First-principles data

[HSE06] AuBaMg (P4/nmm): density of states within about 0.2 eV of the Fermi level = 0.611 states/eV per atom